The (10-10) surface of Ti2C (dititanium carbide) (space group P-3m1, #164) (film 10.5 angstroms in thickness) was studied in AM05, where its work function φ equals 2.01 eV.
a (010)-oriented TiSi2-type titanium digermanide surface (film 4.3 angstroms in thickness) was studied in PBEsol, where its E_surf equals 1.66 J/m^2.
Within HISS, FeOs2RuAl8 (space group Pm, #6) (remark: doubtful: it includes the strain energy of another functional's geometry) is found to have a mixing energy relative to OsRuAl4 and FeOsAl4 in the Pmc21 structure of -18.14 meV atom⁻¹.
Vanadium on the Sn site in Ca2SnO4 (dicalcium stannate) (space group Imma, #74) (1 out of 4) was studied in r2SCAN, where its ΔE_sub equals -2.10 eV.
Te_Se (3-fold site) in Na2TaVSe4 (space group P-6m2, #187) (1 out of 16) was studied in r2SCAN (remark: doubtful), where its a-axis length equals 3.553 Å, its c equals 14.81 Å, its average nearest-neighbor distance at the 3-coordinate dopant site equals 2.712 Å and its relative change in mean atomic volume equals 3.059 %.
Within HSE06, a (010)-oriented YScNi2Zn surface (space group Imm2, #44) (film 10.4 angstroms in thickness) (remark: doubtful: it includes the strain energy of another functional's geometry) is found to have an E_surf of 1.51 J/m^2.
Cu substituting for Si in reidite (ZrSiO4) (space group I41/a) (1 in 4) was studied in BLYP, where its net magnetic moment of the simulation cell (spin only) equals 1 μ_B and its max. atomic spin moment m_s equals 0.289 μ_B.
Within BEEF-vdW, Mn_Co (site 1 of 3) in Sc6IrCo5 (space group C2/m, #12) (1 out of 15) is found to have a density of states within about 0.4 eV of the Fermi energy of 0.549 states/eV per atom, a spin polarization P close to the Fermi level of -0.14 %, a net magnetic moment of the simulation cell (spin only) of 4.451 μ_B and a max. atomic spin moment m_s of 2.502 μ_B.
Within r2SCAN, KFeMo2O8 (space group P-3m1) is found to have a max. atomic spin moment m_s of 4.076 μ_B.
Within r2SCAN, Pb_Sn (next to 2 Ge and 2 Si) in SnGe4Si (space group P1, #1) (1 out of 4) is found to have a density of states within about 0.4 eV of the Fermi energy of 0.038 states/eV per atom.
Neutral V_Ti in Y2TiNbSi2 (space group P-4m2, #115) (supercell size: 24 atoms) was studied in PBEsol, where its density of states within about 0.4 eV of the Fermi energy equals 0.991 states/eV per atom, its net magnetic moment of the simulation cell (spin only) equals 0.000 μ_B and its max. atomic spin moment m_s equals 0.000 μ_B.
Cr substituting for Fe in rhombohedral BiFeO3 (space group R3c) (1 in 6) was studied in vdW-DF-cx, where its net magnetic moment of the simulation cell (spin only) equals 2 μ_B and its max. atomic spin moment m_s equals 3.703 μ_B.